DFT (r2SCAN) predicts that Ti11Zr3Ag2Sr16O48 in P1 has a smallest principal value of the conduction-band effective mass tensor of 0.42 m₀, a heaviest principal electron mass of 4.62 m₀, a CB to CB+1 separation ΔE at the CBM k-point of 0.49 eV, a minimum CB to CB+1 separation ΔE_min around the CBM of 0.36 eV, an energy separation between the CBM and the opposite-spin conduction band edge of 0.00 eV and a m_h* along the lightest direction of 0.35 m₀. DFT (r2SCAN) gives Sn12Ge11TeO48 in P2/m a smallest principal value of the conduction-band effective mass tensor of 0.34 m₀, a heaviest principal electron mass of 2.22 m₀, a CB to CB+1 separation ΔE at the CBM k-point of 1.28 eV, a minimum CB to CB+1 separation ΔE_min around the CBM of 0.80 eV, an energy separation between the CBM and the opposite-spin conduction band edge of 0.00 eV and a m_h* along the lightest direction of 1.14 m₀. r²SCAN+rVV10 predicts that CdBeTe2 in Pna21 has a smallest principal value of the conduction-band effective mass tensor of 0.19 m₀, a heaviest principal electron mass of 1.37 m₀, a CB to CB+1 separation ΔE at the CBM k-point of 0.02 eV, a minimum CB to CB+1 separation ΔE_min around the CBM of 0.00 eV, an energy separation between the CBM and the opposite-spin conduction band edge of 0.00 eV and a m_h* along the lightest direction of 0.50 m₀. a calculation of effective masses (r²SCAN on HSE06's structure, without spin-orbit coupling) predicts that stillwellite-type BaBAsO5 has a smallest principal value of the conduction-band effective mass tensor of 0.51 m₀, a heaviest principal electron mass of 0.64 m₀, a m*_DOS,e of 0.54 m₀, a CB to CB+1 separation ΔE at the CBM k-point of 1.62 eV, a minimum CB to CB+1 separation ΔE_min around the CBM of 1.36 eV and an energy separation between the CBM and the opposite-spin conduction band edge of 0.00 eV.